At the r2SCAN+rVV10 level, Cs3Y3PuSe8 (R-3m) shows a mean Bader basin volume V_Bader of Cs of 37.9 Å3, a mean Bader basin volume V_Bader of Y of 15.3 Å3, a mean Bader basin volume V_Bader of Pu of 20.2 Å3 and a mean Bader basin volume V_Bader of Se of 38.5 Å3.